Simulation summary

Calculations on InP [F-43m] (under a constant hydrostatic pressure of 4 GPa, in tension along [100], other stresses relaxed, stress and strain counted from the hydrostatic state) with r2SCAN meta-GGA (remark: past the first instability in r2SCAN) yield a shortest In-P distance (among the unstrained crystal's neighbours, at the highest stress) of 2.68 Å and a longest In-P distance (among the unstrained crystal's neighbours, at the highest stress) of 2.68 Å.